Calculated properties

According to GGA-PBEsol, nickel (Ni) (Fm$\bar{3}$m) (in tension along [100], other stresses relaxed) has a spacing of the Ni-Ni neighbours stretched most by the load at 0% strain in tension of 2.450 Å, a spacing of the Ni-Ni neighbours stretched most by the load at 1% strain in tension of 2.458 Å, a spacing of the Ni-Ni neighbours stretched most by the load at 2.5% strain in tension of 2.471 Å, a spacing of the Ni-Ni neighbours stretched most by the load at 5% strain in tension of 2.493 Å, a spacing of the Ni-Ni neighbours stretched most by the load at 7.5% strain in tension of 2.518 Å and a spacing of the Ni-Ni neighbours stretched most by the load at 10% strain in tension of 2.543 Å.

At the r²SCAN level, nickel monosilicide (NiSi) (Pnma) (MnP-type structure, axes b < a < c, in hydrostatic tension) shows a Ni–Ni distance for the most elongated neighbor pair under 0% average linear strain of 2.686 Å, a Ni–Ni distance for the most elongated neighbor pair under 0.8% average linear strain of 2.723 Å, a Ni–Ni distance for the most elongated neighbor pair under 2% average linear strain of 2.774 Å, a Ni–Ni distance for the most elongated neighbor pair under 4% average linear strain of 2.868 Å and a Ni–Ni distance for the most elongated neighbor pair under 6% average linear strain of 2.981 Å.

According to r²SCAN, NiAl (Pm-3m) (in shear on (110) along [1-10], other stresses relaxed) has a length of the most stretched Ni–Ni bond at 17.5% shear strain of 3.179 Å, a length of the most stretched Ni–Ni bond at 21% shear strain of 3.250 Å, a length of the most stretched Ni–Ni bond at 24.5% shear strain of 3.323 Å, a length of the most stretched Ni–Ni bond at 28% shear strain of 3.396 Å, a length of the most stretched Ni–Ni bond at 31.5% shear strain of 3.471 Å and a length of the most stretched Ni–Ni bond at 35% shear strain of 3.545 Å.